| compound | symmetry | system | method | remark | result |
|---|---|---|---|---|---|
| (0001) h-zirconium ruthenium phosphide surface | P6̄2m, #189 | Zr₃P termination above Ru₃P₂ | DFT (r2SCAN) | - | work function 4.09 eV |
| DyNbO4 | I41/a | Dy vacancy | r2SCAN with HSE06 band edges | further charges may be stable; 4f levels left out | transition level above valence band (-1/-2) 1.27 eV; transition level below conduction band (-1/-2) 4.18 eV; transition level above valence band (-2/-3) 1.31 eV; transition level below conduction band (-2/-3) 4.15 eV |